Q: What does DFT (LDA) give for a ScAl2Si2(0001) slab [#164] (slab thickness = 12.3 Å) (remark: doubtful: it includes the strain energy of another functional's geometry)?
A: The specific surface energy is 1.12 J m⁻².

Q: What does DFT (LDA) give for the (100) surface of ZrIr2In [I4/mmm] (8.6 Å film) (remark: doubtful: it includes the strain energy of another functional's geometry)?
A: The specific surface energy is 2.23 J m⁻².

Q: What does SOGGA give for a HfNi6Si6(10-11) slab [#191] (slab thickness = 7.4 Å) (remark: doubtful: it includes the strain energy of another functional's geometry)?
A: The specific surface energy is 2.12 J m⁻².

Q: What does PET-MAD-S 1.6 (machine-learned potential) give for a Sc3AsTe(010) slab [#11] (slab thickness = 3.9 Å)?
A: The specific surface energy is 1.04 J m⁻².

Q: What does DFT (r2SCAN) give for a ScCoCuIn(110) slab [#216] (slab thickness = 4.4 Å) (remark: doubtful: it includes the strain energy of another functional's geometry)?
A: The specific surface energy is 1.47 J m⁻².

Task: estimate the DFT (r2SCAN) result for a Mo6Ag(010) slab [#69] (slab thickness = 4.4 Å).
Answer: specific surface energy 2.40 J m⁻²

Q: What does r2SCAN+SOC give for the (100) surface of BaMgAg2In [I-4m2] (4.5 Å film) (remark: doubtful: it includes the strain energy of another functional's geometry)?
A: The specific surface energy is 0.70 J m⁻².

Task: estimate the DFT (r2SCAN) result for the (110) surface of TiNbO4 [I41md] (7.1 Å film).
Answer: specific surface energy 0.91 J m⁻²

Q: What does DFT (r2SCAN) give for a TaZn8(100) slab [#139] (slab thickness = 16.3 Å)?
A: The specific surface energy is 0.89 J m⁻².

Q: What does DFT (r2SCAN) give for a CsLiCu2Br4(001) slab [#23] (slab thickness = 13.5 Å)?
A: The specific surface energy is 0.10 J m⁻².

Q: What does SevenNet-0 (machine-learned potential) give for a Rb2NbO3F(100) slab [#107] (slab thickness = 4.0 Å)?
A: The specific surface energy is 0.39 J m⁻².

Q: What does hybrid DFT (HSE06) give for the (100) surface of SrCu2SiS4 [I-42m] (9.2 Å film)?
A: The specific surface energy is 0.36 J m⁻².

Q: What does DFT (r2SCAN) give for a Ca4Mg(110) slab [#87] (slab thickness = 13.6 Å)?
A: The specific surface energy is 0.54 J m⁻².

Task: estimate the PET-OMAD-S (machine-learned potential) result for an Y4Ag2InGa(11-20) slab [#166] (slab thickness = 5.1 Å).
Answer: specific surface energy 0.96 J m⁻²

Q: What does MACE-MPA-0 (machine-learned potential) give for a BaAg3Sb2(110) slab [#12] (slab thickness = 4.4 Å)?
A: The specific surface energy is 0.52 J m⁻².

Q: What does DFT (PBEsol) give for the (11-20) surface of CdBiSb [P3m1] (10.6 Å film)?
A: The specific surface energy is 0.44 J m⁻².